DFT results

LaLu2AlO6 (Pmn21) was studied in DFT-HSE06, where its a equals 8.620 Å, its lattice parameter b equals 5.569 Å, its cell parameter along the c axis equals 5.550 Å, its theoretical density equals 7.628 g cm⁻³, its average nearest-neighbor distance ⟨d_NN⟩ equals 1.977 Å and its minimum nearest-neighbour distance equals 1.803 Å. Within SG4, a (10-11)-oriented surface of barium copper phosphide BaCu4P2 (R-3m) (d_slab = 6.9 Å) (remark: doubtful: the cells may differ in a second way, such as a distortion that only some of them made, so their differences needn't come from the stated change) is found to have an average DOS within approximately ±0.2 eV of the Fermi level of 0.219 states/eV per atom. Within DFT-PBEsol, a (010)-oriented surface of Pd-Cu-Ga compound Pd2Cu3Ga8 (Cmmm) (d_slab = 18.4 Å) (remark: doubtful) is found to have an average DOS within approximately ±0.2 eV of the Fermi level of 0.292 states/eV per atom. Within DFT-r2SCAN, the Br_Te defect in USbTe (P4/nmm) (1 of 8 replaced) (remark: doubtful: it includes the strain energy of another functional's geometry) is found to have a ΔE_sub of -0.5 eV. A (100)-oriented surface of cadmium zinc sulfide Cd3Zn2S5 (C2) (d_slab = 13.4 Å) was studied in DFT-HSE06, where its average nearest-neighbor distance ⟨d_NN⟩ equals 2.343 Å, its slab thickness d between the centres of the outermost atoms equals 13.52 Å and its minimum nearest-neighbour distance equals 2.132 Å. The Al_Ga defect in Sr-Mg-Zn-Ga compound SrMgZnGa2 (I-4m2) (doped with 25% aluminum) was studied in DFT-PBEsol, where its average DOS within approximately ±0.4 eV of the Fermi level equals 0.430 states/eV per atom. Within HISS, tetragonal perovskite strontium hafnium oxide is found to have a computed largest gap near E_F of 6.579 eV and a computed HOMO-LUMO energy gap ΔE_HL of 6.579 eV. Measurements on SrHfO3 (cubic perovskite, Pm-3m) find a band gap of 6.1 eV. The V_Ag^{0} defect (14-fold site) in magnesium silver germanide Mg4Ag3Ge (R-3m) (32-site supercell) was studied in DFT-PBEsol, where its average DOS within approximately ±0.4 eV of the Fermi level equals 0.285 states/eV per atom. A neutral P vacancy (site 3 of 7) in In4Ga4P7As (P1) (32-atom cell, from the pure elements) was studied in AM05 (remark: doubtful: it includes the strain energy of another functional's geometry), where its energy of formation equals 1.9 eV. Within HISS+SOC, the (11-20) surface of Ga5N2P2Sb (R3m) (7.3 Å film) (remark: doubtful: this k-mesh is coarse for a metal) is found to have a conduction band minimum below the vacuum level of 4.0 eV. Within DFT-r2SCAN, a (110)-oriented surface of Ti-Mo-Rh compound Ti3MoRh2 (P4/mmm) (d_slab = 4.4 Å) is found to have a work function of 4.3 eV. Within DFT-r2SCAN, a (100)-oriented surface of Ir-In compound Ir8In (I4/mmm) (d_slab = 8.2 Å) is found to have an average DOS within approximately ±0.2 eV of the Fermi level of 1.374 states/eV per atom. The As_Se defect (site 2 of 5) in Mo2Nb2S3Se5 (P3m1) (1 of 15 replaced) was studied in r2SCAN+rVV10, where its average DOS within approximately ±0.4 eV of the Fermi level equals 0.548 states/eV per atom. Within DFT-HSE06, the magnesium zinc hafnium nitride MgZnHf2N4 (C2) is found to have a computed band-gap energy of 3.5 eV. Within r2SCAN+D4, the silver cadmium aluminum telluride AgCdAlTe3 (Cm) is found to have an E_f of -0.4 eV/atom. Within MACE-MPA-0 (machine-learned potential), Al8Ga6Ba4SiGe (I-42m) is found to have a Voigt–Reuss–Hill shear modulus of 27.30 GPa, an aggregate Young's modulus Y (VRH) of 69.72 GPa, a largest normal-mode wavenumber at the simulation cell's Brillouin-zone center of 272.4 cm^-1, a Ba2Ga3Al4Ge–Ba2Ga3Al4Si mixing energy (P-4m2 endmembers as reference) of -0.836 meV per atom, a polycrystalline Poisson's ratio ν (Hill average) of 0.277 and an aggregate compressional wave velocity V_P of 4.378 km/s. Within DFT-HSE06, a (010)-oriented surface of nickel tin antimonide NiSnSb (Pmn21) (d_slab = 10.9 Å) (remark: doubtful: it includes the strain energy of another functional's geometry) is found to have a specific surface energy of 1.3 J m⁻². A neutral Ru vacancy (site 2 of 2) in Ru2CoNiAl4 (P4/mmm) (32-atom cell) was studied in DFT-r2SCAN, where its average nearest-neighbor outward relaxation at the defect site equals -0.063 Å and its maximum host-atom displacement Δr_max equals 0.063 Å. Within DFT-HSE06, a (110)-oriented surface of Ti-Rh-Pd compound Ti5RhPd4 (P4/mmm) (d_slab = 8.0 Å) is found to have an average DOS within approximately ±0.2 eV of the Fermi level of 0.907 states/eV per atom. Within DFT-PBEsol, the silver manganese selenide AgMnSe2 (P-3m1) is found to have a C12 of 61.48 GPa, a C13 of 68.15 GPa, a C33 of 103.6 GPa, a C44 of 11.45 GPa, a maximum atom-resolved spin moment of 3.797 Bohr magnetons and a polycrystalline Poisson's ratio ν (Hill average) of 0.416. Within B1WC, Mo2TiSe2Te4 (P3m1) is found to have a computed largest gap near E_F of 0.230 eV and a computed HOMO-LUMO energy gap ΔE_HL of 0.177 eV. The (100) surface of BeZn3Te4 (I-42m) (6.0 Å film) was studied in DFT-r2SCAN, where its conduction band minimum below the vacuum level equals 4.5 eV. Sc4GeO8 (C2/m) was studied in HSEsol, where its average electron effective mass equals 0.78 m0. the In6N3PAs2 (10-10) surface (P31m) (d_slab = 17.3 Å) was studied in DFT-r2SCAN, where its average nearest-neighbor distance ⟨d_NN⟩ equals 2.260 Å, its slab thickness d between the centres of the outermost atoms equals 16.84 Å and its minimum nearest-neighbour distance equals 2.067 Å. Within DFT-HSE06, the I_Te defect (site 1 of 2) in Mo3NbSe6Te2 (P3m1) (1 of 8 replaced) (remark: doubtful: it includes the strain energy of another functional's geometry) is found to have a ΔE_sub of 1.3 eV. Within MACE-MPA-0 (machine-learned potential), Ca3EuGe2As4 (Cm) is found to have an E_f of -0.8 eV/atom. Within DFT-HSE06, a sheet of TlRuOCl4 (C2/m) (number of layers: 1) is found to have a computed band-gap energy of 0.0 eV. Within optB88-vdW, a (11-20)-oriented surface of cadmium tin arsenide CdSn2As2 (R-3m) (d_slab = 4.0 Å) (remark: doubtful: it includes the strain energy of another functional's geometry) is found to have a specific surface energy of 0.6 J m⁻². The V_Au^{0} defect in potassium gold silver oxide K2AuAgO4 (Amm2) (32 atoms per supercell, pure elements as reference) was studied in DFT-PBEsol, where its energy of formation equals 4.4 eV. Within DFT-r2SCAN, a (11-20)-oriented surface of rubidium sodium mercury bromide RbNaHg2Br6 (R-3) (d_slab = 10.7 Å) is found to have a conduction band minimum below the vacuum level of 4.0 eV. Within DFT-PBEsol, the As_Cu defect (site 1 of 2) in permingeatite (Cu3SbSe4) (1 of 12 replaced) is found to have an average DOS within approximately ±0.4 eV of the Fermi level of 0.416 states/eV per atom. the indium aluminum telluride InAlTe3 (R3m) was studied in HSE12, where its computed band-gap energy equals 0.0 eV.